{"compound": "θ-CuGa₂", "method": "SCAN", "density of states within about 0.4 eV of the Fermi level [states/eV per atom]": 0.242}
{"compound": "SrPd₆Si₄", "space_group": "P6̄m2, No. 187", "system": "neutral Pd vacancy (V_Pd) (11-fold site), 33 atoms/cell", "method": "HSEsol", "density of states within about 0.4 eV of the Fermi level [states/eV per atom]": 0.305}
{"compound": "SnGe₉", "space_group": "I4̄m2, No. 119", "system": "Si atom occupying a Sn lattice site (Si_Sn), 1 out of 5", "method": "r2SCAN+SOC", "density of states within about 0.4 eV of the Fermi level [states/eV per atom]": 0.024}
{"compound": "Ta₂NbN₃", "space_group": "Amm2, No. 38", "method": "r²SCAN", "density of states within about 0.4 eV of the Fermi level [states/eV per atom]": 0.065}
{"compound": "Mn2Ag2AlS6", "space_group": "C2/m", "method": "HSE", "density of states within about 0.4 eV of the Fermi level [states/eV per atom]": 0.141, "spin polarisation near the Fermi level [%]": 99.86, "largest spin moment on one atom [μB]": 3.533}
{"compound": "NbMoS3Se", "space_group": "P1", "system": "Sb substituting for Se, 1 in 6", "method": "r2SCAN+D3(BJ)", "density of states within about 0.4 eV of the Fermi level [states/eV per atom]": 0.411}
{"compound": "Ba3Mg4Zn4", "space_group": "I-42m", "system": "K substituting for Ba, 1 in 9", "method": "mBEEF", "density of states within about 0.4 eV of the Fermi level [states/eV per atom]": 0.773}
{"compound": "Ba₂CoAgN", "space_group": "P4/mmm, No. 123", "system": "B atom occupying a N lattice site (B_N), 1 out of 6", "method": "GGA-PBEsol", "density of states within about 0.4 eV of the Fermi level [states/eV per atom]": 0.550}